Calculated properties

formula; symmetry; system; method; mean distance from Sn to its 3 nearest neighbours [Å]; mean distance from Pb to its 3 nearest neighbours [Å]
SnPbO2; Pm; 1 + 1 superlattice; r2SCAN+rVV10; 2.134; 2.308
SrAuSnPb; C2/m; superlattice with 2/2 periodicity; r2SCAN meta-GGA; 2.807; 2.891